compound  space group  theory  result
monoclinic GaBi2O4F  C2/m  GGA-PBEsol  electron effective mass m* 0.43 m_0
cubic GaAgC4N4  P-43m  DD-RSH-CAM  calculated bandgap 9.08 eV
triclinic Au2InAsSe4  P1  r²SCAN  orientationally averaged effective hole mass (harmonic average) 1.057 m_0; Hill shear modulus 7.26 GPa; polycrystalline Young's modulus (Hill) 19.02 GPa; Poisson's ratio νH in the Hill approximation 0.310; longitudinal acoustic velocity (polycrystalline average) 2.014 km s⁻¹
cubic NbScPb2O6  -  GGA-PBEsol  min. optical phonon freq. at Γ (imag. as negative) -157.1 cm⁻¹; average electronic part of the relative permittivity 7.220; mean long-wavelength refractive index 2.687; linear birefringence (e-ray index minus o-ray index) 0.000